Formula & Space group & Case & Method & Remark & Result \\
\hline
ErTaIr$_6$ intermetallic & P4/mmm, No. 123 & partner: Cu(001), face: (0 0 1) & a learned potential, on a structure that it relaxed and DFT didn't & - & work of adhesion to Cu(001) by a learned potential, on a structure that it relaxed and DFT didn't 3.99 J/m²; wetting ratio with Cu(001) by a learned potential, on a structure that it relaxed and DFT didn't 1.05 \\
orthorhombic dimolybdenum carbide (111)/monoclinic hafnium oxide (111) & - & - & r2SCAN+rVV10 & - & shortest distance across 2.09 Å; interface dipole 0.286 eV \\
Ga$_{0.375}$Al$_{0.625}$N–In$_{0.125}$Al$_{0.625}$Ga$_{0.25}$N heterointerface, strained to AlN (0001) & - & - & HSE06 + SOC & this method failed a lab check: barrier for holes & hole barrier from the first layer into the second -0.321 eV \\
hexagonal molybdenum disulfide (0001) on tetragonal magnesium fluoride (100), coincidence cell 2 & - & - & r2SCAN+rVV10 with HSE06 band edges & - & valence offset (film less substrate) 5.94 eV; conduction offset (film less substrate) -2.25 eV \\
orthorhombic gallium(100)/cubic lithium oxide (111) & - & - & r2SCAN+rVV10 & this method failed a lab check: work of separation & work of separation 0.611 J/m² \\
R-3c InF3(01-12) on F-43m AlAs(110) & - & - & r2SCAN+rVV10 with HSE06 band edges & - & valence offset (film less substrate) -5.14 eV; conduction offset (film less substrate) -0.679 eV \\
cubic aluminum antimonide (110) contacted by hexagonal cobalt(0001) & - & - & r2SCAN+rVV10 with HSE06 band edges & this method failed a lab check: a barrier's change between two metals on one substrate & electron barrier 0.926 eV; hole barrier 0.628 eV \\
trigonal platinum diselenide (0001)/cubic beryllium telluride (110) & - & - & r2SCAN+rVV10 & - & shortest distance across 3.65 Å; interface dipole 0.290 eV \\
hexagonal zinc oxide (11$\bar{2}$0)/hexagonal indium nitride (10$\bar{1}$0) & - & - & r2SCAN+rVV10 & - & work of separation 1.47 J/m²; shortest distance across 1.97 Å; interface dipole 0.314 eV \\
Ti-terminated titanium aluminum carbide 312 (0001) (312 MAX type)–indium(101) interface & - & - & r2SCAN+rVV10 & - & work of separation 3.17 J/m²; work of adhesion (at most twice the metal's surface energy) 1.03 J/m²; contact angle 0 degrees; spacing 2.41 Å \\
Fm-3m Au(111) on P-3m1 CaI2(0001) & - & - & r2SCAN+rVV10 with HSE06 band edges & this method failed a lab check: a barrier's change between two metals on one substrate & electron barrier 1.87 eV; hole barrier 2.41 eV \\
monoclinic zinc tungstate (110) contacted by tetragonal Ta$_2$Ni(101) & - & - & r2SCAN+rVV10 with HSE06 band edges & this method failed a lab check: a barrier's change between two metals on one substrate & electron barrier 0.685 eV; hole barrier 3.66 eV \\
Ga0.375Al0.625N–Ga0.25Al0.75N heterointerface, strained to Ga0.375Al0.625N (0001) & - & - & HSE06 + SOC & this method failed a lab check: barrier for holes & hole barrier from the first layer into the second 0.0634 eV \\
cubic sodium chloride (100) contacted by cubic HoTl(100) & - & - & r2SCAN+rVV10 with HSE06 band edges & this method failed a lab check: a barrier's change between two metals on one substrate; 4f levels left out & electron barrier 0.979 eV; hole barrier 5.71 eV \\
vanadium cobalt boride V$_3$CoB$_4$ & Pmm2, No. 25 & - & r2SCAN & - & bulk modulus 276 GPa \\
monolayer zirconium nitride chloride/iridium oxide (110) interface & - & - & r2SCAN+rVV10 & - & unrelaxed work of separation 0.348 J/m²; spacing 2.31 Å; work function of the contact 5.99 eV; change of vacuum level on adding the sheet -0.225 eV \\
orthorhombic cobalt monoboride (001)/tetragonal tin dioxide (100), coincidence cell 2 & - & - & r2SCAN+rVV10 & - & shortest distance across 1.32 Å; interface dipole -1.25 eV \\
tetragonal yttrium phosphate (110) contacted by cubic aluminum(111) & - & - & r2SCAN+rVV10 with HSE06 band edges & this method failed a lab check: a barrier's change between two metals on one substrate & electron barrier 2.32 eV; hole barrier 5.55 eV \\
tetragonal molybdenum dioxide (100)/trigonal aluminum phosphate (10$\bar{1}$0) & - & - & r2SCAN+rVV10 & this method failed a lab check: work of separation & work of separation 0.974 J/m² \\
Ga$_{0.5}$In$_{0.5}$As–Al$_{0.625}$Ga$_{0.375}$As$_{0.4375}$Sb$_{0.5625}$ heterointerface, strained to InP (110) & - & - & HSE06 + SOC & - & electron barrier from the first layer into the second 0.963 eV; hole barrier from the first layer into the second -0.192 eV; theoretical first layer's gap 0.644 eV; theoretical second layer's gap 1.42 eV \\
cubic boron phosphide (111)B/4H silicon carbide (0001)A & - & - & r2SCAN+rVV10 & - & work of separation 6.33 J/m²; shortest distance across 1.75 Å; interface dipole 1.31 eV \\
Zn0.375Cd0.625Se/Cd0.3125Mg0.6875Se on InP(001) & - & - & HSE06 + SOC & - & electron barrier from the first layer into the second 0.572 eV; hole barrier from the first layer into the second 0.504 eV; theoretical first layer's gap 1.62 eV; theoretical second layer's gap 2.69 eV \\
W on InAs(001) & - & - & r2SCAN & - & interface energy 1.74 J/m² \\
I4/mmm In(101) on Fddd Ag2SO4(001) & - & - & r2SCAN+rVV10 & this method failed a lab check: work of separation & work of separation 0.877 J/m² \\
Pm-3m NdCd(110) on P63/mmc BN(0001) & - & - & r2SCAN+rVV10 & this method failed a lab check: work of separation & work of separation 0.313 J/m² \\
Aea2 Si2CN4(100) on I-42d CuInSe2(110) & - & - & r2SCAN+rVV10 & - & work of separation 0.803 J/m²; shortest distance across 2.11 Å; interface dipole 0.706 eV \\
CaGaGeN3 & Cc & - & r2SCAN & - & density 4.81 g/cm³; energy above competing phases 5 meV/atom; cohesive energy 4.61 eV/atom \\
monoclinic SrBiO$_3$(010) on cubic barium stannate (110) & - & - & r2SCAN+rVV10 with HSE06 band edges & - & valence offset (film less substrate) 1.68 eV; conduction offset (film less substrate) 0.190 eV \\
Sr7Sn3O2 & Cmmm & - & r2SCAN & - & volume 28.4 Å³/atom \\
cubic cadmium fluoride (110) contacted by hexagonal tantalum disilicide (10$\bar{1}$0) & - & - & r2SCAN+rVV10 with HSE06 band edges & this method failed a lab check: a barrier's change between two metals on one substrate & electron barrier 0.255 eV; hole barrier 4.97 eV \\
trigonal magnesium chloride (0001)/tetragonal magnesium hydride (110) & - & - & r2SCAN+rVV10 & - & work of separation 0.158 J/m²; shortest distance across 2.92 Å; interface dipole -0.241 eV \\
TiO2-terminated barium titanate (001) (cubic perovskite type)–titanium nitride (001) interface & - & - & r2SCAN+rVV10 & - & spacing 1.86 Å \\